Calculated properties

Crystal; Space group; Functional; Remark; Result
β-Ga2O3/β-Al1.5In0.5O3 on β-Ga2O3(001); -; a dielectric-dependent hybrid with spin–orbit coupling; this method failed a lab check: barrier for holes; valence band offset (β-Ga₂O₃ relative to β-Al₁.₅In₀.₅O₃) 0.254 eV
orthorhombic Y₃GaO₆ (110)/orthorhombic YAlO₃ (001) heterojunction; -; r²SCAN+rVV10 with HSE06 band edges; -; "valence band offset (Y₃GaO₆ relative to YAlO₃) -0.00376 eV; conduction band offset (Y₃GaO₆ relative to YAlO₃) -1.93 eV"
tetragonal AgYTe₂ (001) with a tetragonal Ca₂ZnN₂ (001) overlayer; -; r²SCAN+rVV10; -; "work per unit area to separate the interface into two free surfaces 0.746 J/m²; shortest nearest-neighbor distance across the interface 2.23 Å; interfacial dipole -2.45 eV"
antiferroelectric PbZrO₃ (100)/tetragonal SnO₂ (100) heterojunction, lattice match 2; -; r²SCAN+rVV10 with HSE06 band edges; -; "valence band offset (PbZrO₃ relative to SnO₂) 2.42 eV; conduction band offset (PbZrO₃ relative to SnO₂) 3.10 eV"
wurtzite-stannite Cu₂HgSiS₄ (010) with a cubic TiN (100) overlayer; -; r²SCAN+rVV10; this method failed a lab check: work of separation; work per unit area to separate the interface into two free surfaces 0.864 J/m²
Pnma Sr2Ge(010) on Pn-3m SiC2N4(111); -; r²SCAN+rVV10; -; "shortest nearest-neighbor distance across the interface 2.29 Å; interfacial dipole -0.636 eV"
I-42d CuGaSe2(110) on R3m BaTiO3(11-20); -; r²SCAN+rVV10 with HSE06 band edges; -; "valence band offset (CuGaSe₂ relative to BaTiO₃) 3.06 eV; conduction band offset (CuGaSe₂ relative to BaTiO₃) 0.754 eV"
P-3m1 Ba5Ta4O15(0001) on Fd-3m Si(111); -; r²SCAN+rVV10; -; shortest nearest-neighbor distance across the interface 3.21 Å
HfO₂/Ir₃Sn interface; -; r²SCAN with HSE06 band edges; "a learned potential made the glass; doubtful"; hole Schottky barrier 3.38 eV
ZrO₂/Cd₃Ru interface; -; r2SCAN; a learned potential made the glass; "work function of the metal surface exposed by separating the interface 3.83 eV; unrelaxed work of adhesion 0.572 J/m²"
cubic KZnF₃ (100) with a face-centered cubic Pb (100) overlayer, lattice match 2; -; r²SCAN+rVV10; this method failed a lab check: work of separation; work per unit area to separate the interface into two free surfaces 0.485 J/m²
orthorhombic LaRhO₃ (001) with an α-Ta (110) overlayer; -; r²SCAN+rVV10; this method failed a lab check: work of separation; work per unit area to separate the interface into two free surfaces 4.92 J/m²
P21/m ZrS3(001) on Pnma K2SO4(010); -; r²SCAN+rVV10 with HSE06 band edges; -; "valence band offset (ZrS₃ relative to K₂SO₄) 0.983 eV; conduction band offset (ZrS₃ relative to K₂SO₄) -4.63 eV"
trigonal MgI₂ (0001)/cubic GaAs (111)B heterojunction; -; r²SCAN+rVV10 with HSE06 band edges; -; "valence band offset (MgI₂ relative to GaAs) -2.58 eV; conduction band offset (MgI₂ relative to GaAs) 0.256 eV"
Cd₄TeS₃; P-43m; HSE06; -; "computed direct gap E_g^dir 1.61 eV; computed band gap in the presence of spin-orbit coupling 1.47 eV"
monoclinic MoO₂ (10-1) on top of orthorhombic Ag₂SO₄ (001); -; r²SCAN+rVV10 with HSE06 band edges; this method failed a lab check: a barrier's change between two metals on one substrate; "electron Schottky barrier 0.802 eV; hole Schottky barrier 2.36 eV"
Ru on CdSe(000-1); -; r²SCAN with HSE06 band edges; "this method failed a lab check: a barrier's change between two contacts on one III–V crystal; this method failed a lab check: a barrier's change between two nitrides or other such compounds on Si or Ge"; "electron Schottky barrier 0.251 eV; hole Schottky barrier 1.16 eV"
Mn₄FeCo₃; Immm; r2SCAN; -; volume per atom 12.1 Å3/atom
tetragonal Ba₄As₂O (001)/orthorhombic Sb₂S₃ (100) heterojunction; -; r²SCAN+rVV10 with HSE06 band edges; -; "valence band offset (Ba₄As₂O relative to Sb₂S₃) 1.33 eV; conduction band offset (Ba₄As₂O relative to Sb₂S₃) 0.683 eV"
P212121 As2O5(100) on F-43m ZnS(100); -; r²SCAN+rVV10 with HSE06 band edges; -; "valence band offset (As₂O₅ relative to ZnS) -2.10 eV; conduction band offset (As₂O₅ relative to ZnS) -1.71 eV"
cubic Cu₃VS₄ (110)/orthorhombic MoO₃ (100) heterojunction, lattice match 2; -; r²SCAN+rVV10 with HSE06 band edges; -; "valence band offset (Cu₃VS₄ relative to MoO₃) 2.47 eV; conduction band offset (Cu₃VS₄ relative to MoO₃) 1.27 eV"
Zn (0001) deposited on fluorite-type SrF₂ (111); -; r²SCAN+rVV10; -; interface spacing 2.63 Å
tetragonal SmSF (001)/rhombohedral MoS₂ (0001) heterojunction; -; r²SCAN+rVV10 with HSE06 band edges; 4f levels left out; "valence band offset (SmSF relative to MoS₂) -1.52 eV; conduction band offset (SmSF relative to MoS₂) -0.894 eV"
tetragonal Pb₂ZrTiO₆ (110) [perovskite (100)]/tetragonal PbTiO₃ (100) heterojunction; -; r²SCAN+rVV10 with HSE06 band edges; -; valence band offset (Pb₂ZrTiO₆ relative to PbTiO₃) 0.0116 eV
Fm-3m Au(111) on P2/c YTaO4(010); -; r²SCAN+rVV10 with HSE06 band edges; this method failed a lab check: a barrier's change between two metals on one substrate; "electron Schottky barrier 1.80 eV; hole Schottky barrier 3.84 eV"
Os (0001) deposited on Si-terminated X1 oxyorthosilicate-type La₂SiO₅ (010); -; r²SCAN+rVV10 with HSE06 band edges; -; electron Schottky barrier 2.51 eV
tetragonal LaCuOS (101) with a chalcopyrite AgAlTe₂ (110) overlayer; -; r²SCAN+rVV10; -; "work per unit area to separate the interface into two free surfaces 0.754 J/m²; shortest nearest-neighbor distance across the interface 1.75 Å; interfacial dipole 0.885 eV"
hexagonal Tb (0001) with an A15 Nb₃Au (111) overlayer; -; r²SCAN+rVV10; -; "work per unit area to separate the interface into two free surfaces 3.33 J/m²; shortest nearest-neighbor distance across the interface 2.81 Å; contact potential across the interface 0.769 eV"
tetragonal Ba₂Nb₅O₉ (001) on top of α-GaGeTe (0001); -; r²SCAN+rVV10 with HSE06 band edges; this method failed a lab check: a barrier's change between two metals on one substrate; "electron Schottky barrier 0.00659 eV; hole Schottky barrier 0.797 eV"
orthorhombic AlGaN₂ (010) [wurtzite (10-10)] with a hexagonal Tm (0001) overlayer; -; r²SCAN+rVV10; -; "shortest nearest-neighbor distance across the interface 2.42 Å; interfacial dipole -0.266 eV"
orthorhombic BaI₂ (100)/cubic LaAlO₃ (100) heterojunction; -; r²SCAN+rVV10 with HSE06 band edges; -; "valence band offset (BaI₂ relative to LaAlO₃) 0.591 eV; conduction band offset (BaI₂ relative to LaAlO₃) -0.381 eV"
CsCl-type TiRe (100) on top of tetragonal AlInP₂ (100) [zincblende (110)]; -; r²SCAN+rVV10 with HSE06 band edges; this method failed a lab check: a barrier's change between two metals on one substrate; "electron Schottky barrier 1.13 eV; hole Schottky barrier 1.06 eV"